Calculated properties

crystal  space group  theory  result
rhombohedral BaIrF6  R-3, no. 148  r2SCAN meta-GGA  elastic constant C15 -1.0 GPa
orthorhombic SrNiIn2  Cmcm, no. 63  r2SCAN meta-GGA  elastic constant C11 76.8 GPa; elastic constant C12 56.9 GPa; elastic constant C13 21.6 GPa; elastic constant C22 81.7 GPa; elastic constant C23 47.8 GPa; elastic constant C33 104 GPa
Sc3RuPd2  P4/mmm  r2SCAN meta-GGA  elastic constant C11 209 GPa; elastic constant C12 81.5 GPa; elastic constant C13 113 GPa; elastic constant C33 142 GPa; elastic constant C44 49.6 GPa; elastic constant C66 49.6 GPa
Mn3Cr2Ti(PO4)6  P1  r2SCAN+U  elastic constant C45 -3.2 GPa; elastic constant C46 7.5 GPa; elastic constant C56 4.6 GPa